Rh lattice-matched in-plane to an Cu(110) substrate by RPBE (remark: the same calculation in r2SCAN+rVV10 missed its lab check on wetting) => energy cost per film atom of growing monolayer 1 from strain-free bulk metal (negative when wetting is favoured) 0.60 eV, layer 2 addition energy per atom, relative to the equilibrium bulk metal 0.01 eV, layer 3 addition energy per atom, relative to the equilibrium bulk metal 0.17 eV, formation energy of the first monolayer per unit area, from the bulk metal and the bare substrate 1.01 J/m2, mean adatom binding energy in the first ML, gas-phase atom reference (positive = bound) 4.39 eV, E_buried − E_overlayer per film atom, for the first monolayer under the top substrate layer -0.39 eV
adsorbate-free m-HfO₂(001), etch step CHF3(g) → CHF2 (on 1 Hf and 1 O) + F (on 2 Hf) (CHF3 breaking its C-F bond), 1.06 nm² cell by transition-state theory on ωB97M-V//r2SCAN+rVV10 (remark: not checked against measurements; the surface is metastable, as it has a lower form) => base-10 logarithm of the forward rate per unoccupied site in s⁻¹, from the gas at 1 Torr, 25 °C 1.4, base-10 logarithm of the forward rate per unoccupied site in s⁻¹, from the gas at 1 Torr, 250 °C 1.6, base-10 logarithm of the forward rate per unoccupied site in s⁻¹, from the gas at 1 Torr, 600 °C 2.0, log10 of the rate constant (s⁻¹) from the adsorbed state at 25 °C 2.0, log10 of the rate constant (s⁻¹) from the adsorbed state at 250 °C 6.6, log10 of the rate constant (s⁻¹) from the adsorbed state at 600 °C 9.1
β-Si3N4(0001) with 6.0 F and 6.0 NH per nm², etch step (*N)2SiF2 + HF(g) → (*N)SiF3 + *NH (HF breaking the Si-N back bond; once the site has reacted with 1 HF; the site also has a dative bond to *NH2), 1.50 nm² cell by r2SCAN+rVV10 (remark: this method missed its lab check on barriers; a lower adsorbed state, with the proton already passed, may exist) => forward barrier from the adsorbed state 0.96 eV
gas-phase dissociative ionization e⁻ + SnMe3(OCH2CF3) → SnMe2(OCH2CF3)⁺ + CH3 + 2 e⁻ by PBE0-D3(BJ)//ωB97X-D3(BJ) (remark: not checked against measurements) => Eth (thermochemical, 0 K) 9.42 eV
amorphous In-Zn-O with In:Zn = 1:1, Zn atom (bonded to 5 O at 1.93 to 2.27 Å), defect-free, quenched sample 3 by DFT (r2SCAN) (remark: such values missed their lab check; a learned potential made the glass) => ⁶⁷Zn NQCC (C_Q) -9.8 MHz, electric-field-gradient (EFG) asymmetry η 0.28
pristine (101) facet of anatase TiO₂, O atom (bonded to C, and to Ti of the surface) of intact adsorbed HCOOH, coverage 0.86 per nm² by r2SCAN ΔSCF on r2SCAN+rVV10 geometries (remark: not checked against measurements) => O 1s binding energy shift relative to O bonded to C in gas-phase HCOOH -0.59 eV, O 1s binding-energy shift excluding final-state relaxation, relative to O bound to C in gaseous HCOOH 1.26 eV, core-hole screening part of the O 1s CLS relative to O bonded to C in an isolated HCOOH molecule -1.85 eV
amorphous In-Ga-Zn oxide (In:Ga:Zn = 4:1:1), In atom (bonded to 6 O at 2.05 to 2.27 Å), defect-free, quenched sample 2 by HSE06 on r2SCAN geometries (remark: such values missed their lab check, which had only other elements; a learned potential made the glass) => C_Q(¹¹⁵In) -141 MHz
polar orthorhombic ZrO₂ with Sn substituting for 12.5% of the cations, stress-free, one quasi-random Zr28Sn4O64 cell, uniform polarization reversal with oxygen crossing the cation planes, through Pbcm by r2SCAN+rVV10 => average anion displacement during polarization switching, measured against the cations 0.739 Å, effective charge per anion over the polarisation reversal path -2.04 e
Cl adsorbed on clean Pt(110), coverage 1.1 nm⁻², reaction Cl(g) → Cl(surface), 0.87 nm² cell by r2SCAN+rVV10 (remark: this method missed its lab check; its electronic state is in doubt; r2SCAN+rVV10's magnetism here may be an artefact) => ΔEr averaged over coverage from 0 to this value -3.47 eV
ZnO, As(O) center, charge 0, spin 1/2, about Cs symmetry, nucleus: O with 4 Zn at 1.96 to 1.98 Å, 3.32 Å from the atom with the most spin, mean of 2 alike by hybrid DFT (HSE06) => smallest-magnitude principal value of the ¹⁷O hyperfine tensor -8.11 MHz, ¹⁷O HFC principal value Aii (second largest in magnitude) -8.31 MHz, ¹⁷O A-tensor eigenvalue of largest magnitude -22.4 MHz, core-polarization contribution to the ¹⁷O isotropic hyperfine coupling constant 3.78 MHz
the reaction CCCCC* → CCCC* + C* on Ru/Si-terminated CsCl-type RuSi(110) by harmonic transition-state theory on r2SCAN+rVV10//rev-vdW-DF2 (remark: the same calculation in rev-vdW-DF2 missed its lab check on barriers) => log₁₀ of the forward rate constant kf (s⁻¹) at 200 °C -4.9, log₁₀ of the forward rate constant kf (s⁻¹) at 300 °C -1.8, log₁₀ of the forward rate constant kf (s⁻¹) at 400 °C 0.3
hydrolytic cleavage of the silicon–oxygen bond of the SiO₂ model compound Si(OH)₂F-OSiH₃ facilitated by aqueous NH₃, 3 further explicit waters, etchant at 1 mol/L, associative path by ωB97M-V/SMD//B3LYP-D4 (remark: this method missed its lab check) => ΔG of the reactant complex vs. separated reactants (25 °C) 11.0 kJ mol⁻¹, free energy of TS1 (Si–O formation with H transfer) relative to the isolated reactants at 25 °C 38.9 kJ mol⁻¹, Gibbs free energy of the intermediate (adduct) relative to the separated reactants at 25 °C 6.4 kJ mol⁻¹, ΔG of TS2 vs. separated reactants (Si–O cleavage, 25 °C) 45.1 kJ mol⁻¹, relative Gibbs energy of the post-reaction complex (25 °C, separated reactants as zero) 18.8 kJ mol⁻¹